At the HSE06@PBE level, a sheet of CdSnS2 (space group R3m) (2 layers) (remark: doubtful) shows a VBM depth below vacuum of 5.6 eV.
According to BLYP, a (001) slab of MnP-type PtSi (thickness t = 5.9 Å) (remark: doubtful: it includes the strain energy of another functional's geometry) has a surface formation energy of 1.0 J/m².
At the DFT-PBEsol level, a (001) slab of Al9 Nb2 Ta1 (space group No. 71) (thickness t = 11.5 Å) shows a density of electronic states g(E) within roughly 0.2 eV on either side of the Fermi level of 0.428 states/eV per atom.
At the DFT-PBEsol level, a (100) slab of Ge1 Nb1 Si3 Ti1 (space group No. 5) (thickness t = 4.2 Å) shows a surface formation energy of 1.8 J/m².
At the rVV10 level, In4 S1 Se2 Te1 (space group No. 8) shows an electron effective mass of 0.09 m_0.
At the DFT (r2SCAN) level, Ag3 La1 (space group No. 225) shows a volume of 23 Å³/atom.
According to PET-MAD-S 1.6 (machine-learned potential), S2 Se2 Sn1 Ta1 (space group No. 6) (remark: doubtful: it includes the strain energy of another functional's geometry) has an E_form of -0.7 eV atom⁻¹.
According to DFT-PBEsol, Al1 In1 N2 (space group No. 8) has a mean nearest-neighbour (NN) distance of aluminum for a coordination number of 4 of 1.932 Å.
At the SevenNet-0 (machine-learned potential) level, B2 Cr1 Mo1 (space group No. 109) (remark: without LO-TO splitting) shows a highest-frequency Γ mode without LO–TO splitting of 646 1/cm.
According to optB88-vdW, Cl2 O2 Pb1 Sn1 (space group No. 7) has a theoretical direct gap E_g,dir of 2.358 eV.
At the DFT (r2SCAN) level, Lu at the Zr position (Lu(Zr)) (8-fold site) in Hf1 O8 Ti1 Zr2 (space group No. 82) (25% Lu doping) shows a theoretical max. energy gap near E_F of 3.645 eV and a theoretical E_gap (HOMO-LUMO) of 0.000 eV.
At the DFT-PBE level, Ge6 Nb2 Ta1 (space group No. 21) shows a mean nearest-neighbour (NN) distance of niobium for a coordination number of 10 of 2.810 Å.
At the DFT-PBE level, MnZnTe2 (space group Pnnm) shows a magnetic moment of 0.8 μB per atom.
At the DFT-PBEsol level, a (001) slab of MnP-type IrSi (thickness t = 6.3 Å) shows a mean nearest-neighbour (NN) spacing of 2.372 Å, a slab thickness d between the centres of the outermost atoms of 5.258 Å and a closest atom–atom distance of 2.363 Å.
According to MACE-MPA-0 (machine-learned potential), Ti2RuCu (space group P4/mmm) has an E_form of -0.4 eV atom⁻¹.
At the HSE06@PBE level, the (010) surface of GaAlSe3 (space group Cc) (10.3 Å film) shows a theoretical band gap of 2.6 eV.
According to DFT-PBE, a neutral Y vacancy in rock-salt YAs (space group Fm-3m) (32-atom cell) has a density of electronic states g(E) within roughly 0.4 eV on either side of the Fermi level of 0.273 states/eV per atom.
According to DFT-PBE, a neutral Ir-on-Ge antisite (Ir(Ge)) in Ge3 Ir4 Si1 (space group No. 146) (relative to the pure elements, supercell of 32 atoms) (remark: doubtful: it includes the strain energy of another functional's geometry) has a defect formation energy of 1.6 eV.
When O4 Ta1 Y1 (phase not stated) is measured, the optical gap is 5.1 eV (undoped, absorption and luminescence spectra). At the optB88-vdW level, a neutral O vacancy (V(O)) (next to 2 Ta) in O4 Ta1 Y1 (space group No. 119) (30-site supercell) shows a theoretical max. energy gap near E_F of 2.642 eV and a theoretical E_gap (HOMO-LUMO) of 0.000 eV.
At the DFT (r2SCAN) level, a neutral Si vacancy (V(Si)) (8-fold site) in C49 TiSi₂ (supercell of 30 atoms, under silicon-rich conditions) shows a defect formation energy of 1.3 eV.
At the PET-OMat-S (machine-learned potential) level, a (11-20) slab of Cd1 Pb1 (space group No. 187) (thickness t = 8.5 Å) shows a surface formation energy of 0.3 J/m².
At the rSCAN level, a neutral Si vacancy (V(Si)) (site 1 of 2) in Ge1 O8 Si3 (space group No. 65) (24-site supercell) shows a theoretical max. energy gap near E_F of 3.912 eV and a theoretical E_gap (HOMO-LUMO) of 0.000 eV.
At the DFT (r2SCAN) level, Ge at the Si position (Ge(Si)) (next to 4 Si and 4 Ti) in Si8 Ti3 Zr1 (space group No. 38) (1 of 24 replaced) shows a unit-cell parameter a of 7.183 Å, a lattice parameter b of 3.577 Å, a c of 13.95 Å, an average distance from the dopant site to its 8 nearest neighbors of 2.636 Å and a volume change per atom of 0.531 %.
At the DFT-PBEsol level, C2 Hf1 Si1 (space group No. 156) shows a unit-cell parameter a of 3.305 Å, a c of 10.95 Å, a D_calc of 7.391 g/cm³, a mean nearest-neighbour (NN) spacing of 1.972 Å and a closest atom–atom distance of 1.849 Å.